First-principles data

N dangling bond (back-bonded to two Si) near the nitrided SiO2/Si(110) interface, d_int = 0.2 Å (in Si, from interface #2) / r2SCAN (remark: one site in one model; shallow levels aren't counted; the defect moves or rebonds away from this site) / preferred charge state for a Fermi level at the Si valence-band edge 1 e / charge state of lowest formation energy at the Si conduction band minimum 0.00 e